Simulation summary

| crystal | symmetry | method | resistivity at 300 K of a square wire 8 nm wide in r2SCAN [μΩ cm] |
|---|---|---|---|
| HfTaRe2 | Fm-3m | r²SCAN | 17.2 |
| Ca2TlN | R-3m | r²SCAN | 117.0 |
| LaBeSiH | P4/nmm | r²SCAN | 107.1 |
| HfNi2Si2 | I4/mmm | r²SCAN | 16.3 |